Computed values

formula  symmetry  theory  lowest zone-center optical phonon frequency (negative if imaginary) [cm-1]
TiHf2NbO8  C222  MACE-MPA-0 (machine-learned potential)  -34.97